Simulation summary

the second intermediate in the aqueous cleavage of the Si-As bond of SiH2(OH)-AsH2 (a cluster model of arsenic-doped silicon) by NH2O⁻, 3 further explicit waters, etchant at 1 mol/L, associative path; at this point: with the bond broken and a new group on the center | B3LYP-D4/C-PCM | interatomic distance r(Si-As) for the bond to the departing group 4.307 Å